At the HSE06 level, Bi2ScS4Br (Pnma, #62) shows a theoretical Eg of 2.4 eV. According to G0W0 with spin-orbit coupling, Mg3CdSe4 (Pmn21, #31) has a theoretical Eg of 3.7 eV.